DFT results

formula  symmetry  system  functional  remark  result
Au5Zn2Al2 intermetallic  C2/m, No. 12  (010) facet, 4.4 Å film  GGA-PBEsol  -  surface energy 0.93 J/m²
SrZrSe3  Pnma  (010) surface, 3.9 Å film  GGA-PBEsol  -  ionization potential 6.15 eV
tantalum vanadium rhenium silicide Ta4VRe6Si  Amm2, No. 38  -  PET-MAD-S 1.6 (machine-learned potential)  -  energy of formation -0.38 eV per atom
Ga5P4Sb  Cm, No. 8  (010) facet, 3.9 Å film  GGA-PBEsol  -  surface energy 0.61 J/m²
strontium zinc cadmium oxide Sr4ZnCdO6  C2/m, No. 12  -  GGA-PBEsol  -  bulk modulus 96 GPa
KCaCl3  Cmcm  Bi substituting for Ca, 1 in 6  r²SCAN  -  substitution energy 6.36 eV
indium gallium aluminum nitride InGaAl2N4  P-42c, No. 112  magnesium replacing indium (Mg_In), 1 in 4  SOGGA  doubtful: the moment doesn't fit the electron count, so bands are partly filled on this k-mesh  calculated widest gap near the Fermi level 2.150 eV; calculated gap between filled and empty levels 0.000 eV
CrPtPd6 intermetallic  P4/mmm, No. 123  neutral platinum-on-palladium antisite defect (Pt_Pd) (site 1 of 2), 32-atom cell  HSE06  doubtful  net spin moment of the cell 7.654 μB
Pt5InGe  P4/mmm  neutral In vacancy, 28-atom cell, from the pure elements  r²SCAN  -  defect formation energy 3.46 eV
Zr3Co intermetallic  Cmcm, No. 63  -  OFR2  doubtful: it includes the strain energy of another functional's geometry  energy of formation -0.21 eV per atom
Al3N2As  P63mc  neutral Al vacancy (next to 1 N), 48-atom cell  r2SCAN+SOC  -  density of states within about 0.4 eV of the Fermi level 0.067 states/eV per atom
BaSrBiAt  R3m, No. 160  (11-20) facet, 10.0 Å film  GGA-PBEsol  -  calculated band gap 0.73 eV
WMoS2Te2  -  neutral sulfur vacancy (V_S) (next to 2 Mo and 1 W) in a sheet, 36-atom cell  r²SCAN  doubtful  electron affinity 3.58 eV
magnesium nickel oxide MgNiO2  Pmmm, No. 47  -  r2SCAN+rVV10  -  largest spin moment on one atom 1.579 μB
CoPd2Al3 intermetallic  P4/mmm, No. 123  -  GGA-PBEsol  -  elastic constant C13 152.4 GPa; elastic constant C33 221.8 GPa; elastic constant C44 103.2 GPa; largest spin moment on one atom 0.426 μB; Poisson's ratio (Hill average) 0.319; longitudinal speed of sound in a polycrystal 6.060 km/s
MgYAu2 intermetallic  P63/mmc, No. 194  indium replacing magnesium (In_Mg), 1 in 8  HSEsol  -  density of states within about 0.4 eV of the Fermi level 0.427 states/eV per atom
zinc vanadium oxide ZnV2O4  I41/amd, No. 141  germanium replacing zinc (Ge_Zn), 1 in 4  HSEsol  not the ground state  density of states within about 0.4 eV of the Fermi level 0.014 states/eV per atom; net spin moment of the cell 16 μB; largest spin moment on one atom 1.647 μB
scandium sulfide Sc4S  R-3m, No. 166  -  PET-MAD-S 1.6 (machine-learned potential)  -  volume 22.8 Å³ per atom
Sb4CuNiC2S4  Cm, No. 8  -  optPBE-vdW  doubtful: it includes the strain energy of another functional's geometry  energy of formation 0.33 eV per atom
Cs3Ca3SeI8  Cm, No. 8  far pair  r²SCAN  -  net spin moment of the cell 2 μB; largest spin moment on one atom 0.723 μB
K2AgAuSe2  Amm2  -  HSE06  -  volume 28.0 Å³ per atom
titanium molybdenum nitride TiMo3N4  P63/mmc, No. 194  oxygen replacing nitrogen (O_N) (next to 6 Mo), 1 in 16  HSE06  doubtful: it includes the strain energy of another functional's geometry  substitution energy -1.19 eV
nickel sulfide NiS2  P21/c, No. 14  2D sheet, 2 layers  HISS  -  calculated smallest direct gap 2.757 eV
tin silicide SnSi3  Pmmn, No. 59  (100) facet, 8.1 Å film, hydrogen-capped  HSE06  -  electron affinity 3.22 eV